| Crystal | Space group | System | Functional | Remark | Result | observed |
|---|---|---|---|---|---|---|
| HfGeO4 | I41/a | - | DFT-r2SCAN | - | shear modulus 104 GPa; Young's modulus 272 GPa | - |
| GaTi36O18 | P3m1 | - | DFT-r2SCAN | - | mean surface energy of the equilibrium shape 0.88 J/m²; share of the equilibrium shape on its main form of face 73 %; flatness of the equilibrium shape 5.24; elongation of the equilibrium shape 1; sphericity of the equilibrium shape 0.59; formation energy of a 5 nm particle -1.791 eV per atom | - |
| TlInSeS | R3m | - | r2SCAN+rVV10 | - | bulk modulus 53 GPa | - |
| SrTa19Ru10 | P4/mmm | - | DFT-r2SCAN | - | density 14.84 g/cm³; energy above competing phases 56 meV/atom; cohesive energy 7.49 eV/atom; states at Fermi level 0.56 per eV per atom | - |
| In8Ga16AsN23 | Pm | - | HSEsol | - | formation energy -0.4 eV/atom | - |
| Mg2Ni3Pt | R-3m | - | DFT-r2SCAN | the magnetic order is undecided | net magnetic moment 0.2 μB/atom | - |
| Cr11O15Cl3 | R-3 | - | r2SCAN+U+rVV10 | - | formation energy -2.2 eV/atom | - |
| Cs7Ca2H11 | I4/mmm | - | r2SCAN+rVV10 | - | shear modulus 10 GPa; Young's modulus 24 GPa | - |
| rhombohedral sodium niobate | R3c | - | DFT-PBEsol | - | bulk modulus 115 GPa | NaNbO3 (Pbcm): bulk modulus 157.5 GPa (298 K) |
| Si5As6O25 | P1 | V_O⁰ defect, O-rich | DFT-r2SCAN | - | formation energy 1.8 eV | - |
| ordered In0.25Ga0.75Sb0.5As0.5 | C2 | - | r2SCAN+rVV10 | - | formation energy -0.3 eV/atom | - |
| ordered CoSe0.5S1.5 | P212121 | - | DFT-r2SCAN | - | density 5.40 g/cm³; energy above competing phases 36 meV/atom; cohesive energy 3.87 eV/atom; states at Fermi level 0.28 per eV per atom | - |
| Cu16Cd8Sn7MoTe24Se7Br | Cm | - | r2SCAN+rVV10 | - | volume 28 Å³/atom | - |
| TiB2 | I41/amd | - | DFT-r2SCAN | - | density 4.55 g/cm³; cohesive energy 6.78 eV/atom; states at Fermi level 0.048 per eV per atom | TiB2 (P6/mmm): cohesive energy 1860 kJ/mol; TiB2 (hexagonal, P6/mmm): density 4520 kg/m³ |
| Cs2MgTe2 | Ibam | (010) surface | DFT-r2SCAN | - | surface energy 0.1 J/m2 | - |
| WRe3ON7H4 | Pm | - | DFT-r2SCAN | - | volume 9 Å³/atom | - |